Calculated properties

Formula	Space group	Method	Result	lab value
YCu3Co4O12 (yttrium copper cobalt oxide)	No. 204	r2SCAN+U	ΔH_f -1.38 eV per atom	-
Ca-Mn-Ga compound CaMnGa4	No. 51	DFT (r2SCAN)	average volume per atom 18.2 Å³/atom	-
La2IrS (lanthanum iridium sulfide)	No. 166	r2SCAN+rVV10	real dielectric function ε_1(633 nm) 13; absorptive part ε_2 of the complex permittivity for 633 nm light 7.4	-
CuCoSe6	P-1	DFT (r2SCAN)	ΔH_f -0.10 eV per atom	-
BaCuBe2F8 (barium copper beryllium fluoride)	No. 12	r2SCAN+U	modulus of the copper nuclear quadrupole coupling e²Qq/h 146 MHz; highest zero-field quadrupole resonance frequency of the Cu nuclei 73.3 MHz; electric field gradient V_zz at Be 0.04 ×10²¹ V/m²; Be-site field-gradient asymmetry parameter 0.19; modulus of the beryllium nuclear quadrupole coupling e²Qq/h 0.052 MHz; highest zero-field quadrupole resonance frequency of the Be nuclei 0.026 MHz	-
K2MoBrCl6	P1	r2SCAN+U+rVV10	average volume per atom 31.7 Å³/atom	-
tavorite-type LiAl(PO4)F	-	DFT (r2SCAN)	calculated band-gap energy 6.97 eV	-
AmTiSi3O9	No. 188	r2SCAN+U	average Bader volume of Am 22.9 Å³; average Bader volume of Ti 7.0 Å³; average Bader volume of Si 2.8 Å³; average Bader volume of O 15.5 Å³	-
Ba-Au-Zn-Ga compound BaAuZn2Ga	No. 107	DFT (r2SCAN)	ρλ figure of merit along the worst transport axis 23.9 ×10⁻¹⁶ Ω m²	-
Cu4AuZn	P6/mmm	DFT (r2SCAN)	real dielectric function ε_1(633 nm) -13; absorptive part ε_2 of the complex permittivity for 633 nm light 7.3	-
Hf-Zr-Ru compound HfZrRu2	No. 123	DFT (r2SCAN)	interband ε_2 at 0.5 eV 24; interband ε_2 at 0.75 eV 38; interband ε_2 at 1 eV 27; interband ε_2 at 1.25 eV 24; interband ε_2 at 1.5 eV 22; interband ε_2 at 2 eV 23	-
Gd2SiO5	P21/c	r2SCAN shifted to the HSE06 gap	refractive index at 589 nm in a direction 21° from the a axis 1.85; index of refraction for b-polarized light (589 nm) 1.86; n(589 nm) at 39° from c 1.88	refractive index 1.85 (298 K, Ce-activated)